Calculated properties

Compound & Space group & Case & Functional & Remark & Result \\
\hline
hydroxylated α-Al2O3(0001), with 15.3 bridging OH per nm² & - & reaction O-H* + (O)2TiCl2* → (O)3TiCl* + HCl (later ligand exchange; following O-H* + TiCl4 → O-TiCl3* + HCl and then O-H* + O-TiCl3* → (O)2TiCl2* + HCl; the grafted Ti is bonded to two O and one OH of the surface), 1.37 nm² cell & r²SCAN+rVV10 & the saddle covers only part of the step & ΔZPE‡ -0.06 eV \\
4H-SiC & P63mc & S on C's site next to interstitial O, 4H polytype, charge 0, on the C site with 4 Si at 1.89 Å, atom: S with 4 Si at 2.07 to 2.27 Å and 1 O at 2.29 Å, part of the defect & r²SCAN & - & QTAIM atomic charge of S in the ground state -1.57 e \\
monoclinic hafnium(IV) oxide & - & zirconium-copper pair (Zr$_\text{Hf}$–Cu$_\text{i}$), charge +1, atom: Cu with 4 O at 1.91 to 2.44 Å, 2 Hf at 2.57 to 2.68 Å and 1 Zr at 2.70 Å, part of the defect & r²SCAN ΔSCF & such values missed their lab check, which had only other elements & Cu 2p BE shift referenced to the copper-on-hafnium defect with charge -3 3.24 eV; Cu 2p initial-state CLS vs. Cu_Hf (q = -3) 3.61 eV; core-hole screening contribution to the Cu 2p binding-energy shift with respect to substitutional Cu_Hf with charge -3 -0.37 eV \\
zinc-blende gallium monophosphide & F$\bar{4}$3m, #216 & nitrogen-tellurium pair (NP–TeP), charge +1, Cs symmetry, local vibrational mode: the 2nd highest of 3 & PBEsol at r²SCAN's lattice & - & harmonic frequency calculated in the 64-atom host supercell with one k-point 471 1/cm \\
reaction Cu(hfac)(cod)(g) + Al(CH3CH(CH2)CH3)3(g) → CuAl(s) + cod(g) + 1/3 CH3C(CH2)CH3(g) + 14/3 CH2CCH2(g) + 5/3 CO(g) + 1/3 H2O(g) + 6 HF(g) & - & cod: 1,5-cyclooctadiene, hfac: hexafluoroacetylacetonate & rev-vdW-DF2 & this method missed its lab check, putting depositions too far uphill & reaction energy without zero-point or thermal corrections 9.63 eV; reaction free energy at 200 °C with each gas at 1 bar -0.43 eV; reaction free energy at 300 °C with each gas at 1 bar -2.31 eV; reaction free energy at 400 °C with each gas at 1 bar -4.19 eV \\
dimerized Si(100)-(2×1) with one terminal Si-H bond per dimer atom & - & etch step (*Si)SiI3 + I2(g) → *SiI + SiI4(g) (I2 breaking the last Si-Si back bond; once the site has reacted with 2 HI), A$_{cell}$ = 1.18 nm² & HSE06-D3(BJ)//r²SCAN+rVV10 & not checked against measurements; may include the relief of strain in an etched pit & relative energy of the separated products (separated reactants = 0) -1.17 eV \\
reaction Ru(acac)2* → Ru(acac)* + acac* on Al-terminated RuAl(100) precovered with 7.4 Al per nm² & - & 1.61 nm² cell, acac: acetylacetonate & RPBE//rev-vdW-DF2 & this method puts whole depositions too far uphill; the surface itself rearranges & ΔE$_{rxn}$ (species adsorbed separately) -1.44 eV \\
IrH(PF$_{3}$)$_{4}$* → Ir(PF$_{3}$)$_{4}$* + H* on Ir(111) precovered with 1.9 PF$_{3}$/nm² & - & slab cell with a surface area of 1.61 nm² & harmonic transition-state theory on RPBE//rev-vdW-DF2 & any barrier to entering the layer is left out; no saddle, as the path falls straight to the products; may be too fast, as any rise to the separated fragments isn't counted; further bonds break past the saddle & base-10 logarithm of the reaction probability per incident gas molecule at 300 °C, if not blocked by the layer -22.3 \\